First-principles data

compound; space group; method; mean Bader effective charge QB of K [e]; mean Bader effective charge QB of Al [e]; mean Bader effective charge QB of F [e]
KAlF4; P4/mbm; DFT (r2SCAN); 0.91; 2.65; -0.89